We ran rev-vdW-DF2 on hcp Hf (P63/mmc) and found that its lowest zone-center optical phonon frequency (negative if imaginary) is 66.01 cm-1.

When L11 PtCu (R-3m) (+4.5% uniaxial strain along [0001]) is calculated with SevenNet-0 (machine-learned potential), the lowest zone-center optical phonon frequency (negative if imaginary) is 76.85 cm-1.

When D022 Al3Ti (at 9 GPa) is calculated with PET-OMat-S (machine-learned potential), the lowest zone-center optical phonon frequency (negative if imaginary) is 232.2 cm-1.

We ran PBEsol on tetragonal AlAs2B (P-4m2) and found that its lowest zone-center optical phonon frequency (negative if imaginary) is 115.8 cm-1, its mean κ_lat (T = 300 K) is 78.62 W/m-K, its phonon thermal conductivity perpendicular to the c-axis at 300 K is 85.55 W/m-K, its c-axis lattice thermal conductivity at 300 K is 64.77 W/m-K and its average lattice thermal conductivity of the isotopically pure crystal at 300 K is 79.76 W/m-K.